formula  system  theory  remark  result
dissociation of GaOBr into GaO and Br in the gas phase  -  ωB97M-V//ωB97X-D3(BJ)  not checked against measurements  bond dissociation energy at 0 K 2.99 eV
product complex (PC) for the ligand exchange AlF₃(g) + TiCl₄(g) → AlClF₂(g) + TiCl₃F(g)  singlet  ωB97X-D3(BJ)  -  entropy at 298 K and 1 bar relative to the separated reactants -145.0 J/(mol K); F-Ti distance (additional bond between the two reactants) 2.08 Å; F-Ti Mayer bond order (additional bond between the two reactants) 0.35; total Hirshfeld charge on the first reactant's atoms -0.05 e